Calculated properties

crystal & case & functional & remark & result \\
\hline
H-terminated Si0.5Ge0.5(100)-(2×1) with one H per dimer atom & etch step (*Si)2(*SiH)Ge(OH) + H2O(g) + H2O(g) → (*Si)2Ge(OH)2 + *SiH2 + H2O(g) (H2O breaking the Ge-Si dimer bond, with a second H2O as the proton's relay), at the Ge that starts bonded to O at 1.81, Si at 2.40, Si at 2.41 and Si at 2.46 Å, whose 2.46 Å bond breaks, 1.22 nm² cell & r2SCAN+rVV10 & one random arrangement of the alloy & change in the cell's outward dipole (after the step, with any gaseous product gone, from the surface before the step) 0.11 e Å \\
Ge(100)-(2×1), with one F on each dimer atom & etch step (*Ge)2GeF2 + H(g) → (*Ge)GeHF2 + *Ge• (H• breaking the Ge-Ge back bond; once the site has reacted with 1 F2), 1.28 nm² cell & r2SCAN+rVV10 & - & change in the cell's outward dipole (with the products adsorbed, from the surface before the step) 0.29 e Å \\
AlN(10-10) with each topmost Al capped by one OH and each topmost N by one H & etch step *Al + *OH + HI(g) → *Al-I + H2O(g) (HI turning OH into H2O), 0.93 nm² cell & r2SCAN+rVV10 & the surface is metastable, as it has a lower form & change in the cell's outward dipole (after the step, with any gaseous product gone, from the surface before the step) -0.19 e Å \\
clean Si(001)-2×1, strained by +1.5% in its plane & neutral P atom on Si's site, 2.44 nm² cell & r2SCAN+rVV10 & the reference's carrier lies at the surface, so it depends on that one's depth & change in the cell's outward dipole (with P in the top atomic layer, from the slab with P in the ninth atomic layer) 0.71 e Å; change in the cell's outward dipole (with P in the second atomic layer, from the slab with P in the ninth atomic layer) 0.65 e Å; change in the cell's outward dipole (with P in the third atomic layer (between the dimer rows), from the slab with P in the ninth atomic layer) 0.61 e Å; change in the cell's outward dipole (with P in the third atomic layer (under a dimer row), from the slab with P in the ninth atomic layer) 0.63 e Å; change in the cell's outward dipole (with P in the fourth atomic layer (between the dimer rows), from the slab with P in the ninth atomic layer) 0.52 e Å; change in the cell's outward dipole (with P in the fourth atomic layer (under a dimer row), from the slab with P in the ninth atomic layer) 0.57 e Å \\
β-Si3N4(0001) with NH2 at 6.0 × 10¹⁴ cm⁻² and NH at 6.0 × 10¹⁴ cm⁻² & reaction N-H* + In(acac)3 → N-In(acac)2* + Hacac (first ligand exchange), 1.50 nm² cell & r2SCAN+rVV10 & - & change in the cell's outward dipole (after the step, with any gaseous product gone, from the surface before the step) 0.35 e Å \\
H/Si(100)-(2×1) with one H at each end of every dimer & reaction Si-H* + ZrI4 → Si-ZrI3* + HI (ligand exchange on a hydrogen-ended surface), 1.18 nm² cell & r2SCAN+rVV10 & - & change in the cell's outward dipole (at the transition state, from the surface before the step) -0.36 e Å; Hirshfeld charge of the reacting Si atom (at the transition state) -0.09 e; Hirshfeld charge of the reacting H atom (at the transition state) -0.05 e; Hirshfeld charge of the reacting Zr atom (at the transition state) 0.67 e; Hirshfeld charge of the reacting I atom (at the transition state) -0.05 e; change in the cell's outward dipole (after the step, with any gaseous product gone, from the surface before the step) -0.15 e Å \\
hydroxylated monoclinic HfO2(-111) surface bearing 2.3 terminal OH and 2.3 bridging OH per nm² & reaction O-H* + InCl3 → O-InCl2* + HCl (first ligand exchange), 1.31 nm² cell & r2SCAN+rVV10 & - & change in the cell's outward dipole (after the step, with any gaseous product gone, from the surface before the step) 0.01 e Å \\